crystal & case & method & remark & result \\
\hline
O vacancy with 2 neighboring O replaced by 2 N, near the a-SiO₂/a-InGaZnO₄ interface & d_int = 1.3 Å (in a-InGaZnO₄, from interface #1) & TASK & one site in one model; a metastable level in HSE06; the glass itself may hold the carrier; the same calculation in HSE06 missed its lab check & thermodynamic charge-state transition energy (+1/0) measured from the valence band top of amorphous InGaZnO₄ 0.46 eV \\
Fe-on-Ga substitutional defect near the amorphous Al₂O₃/amorphous InGaZnO₄ heterointerface & d_int = 2.3 Å (in a-InGaZnO₄, from interface #1) & r2SCAN & one site in one model; the glass itself may hold the carrier; the same calculation in HSE06 missed its lab check & thermodynamic charge-state transition energy (+2/+1) measured from the valence band top of amorphous InGaZnO₄ 0.06 eV; thermodynamic charge-state transition energy (+1/0) measured from the valence band top of amorphous InGaZnO₄ 0.98 eV \\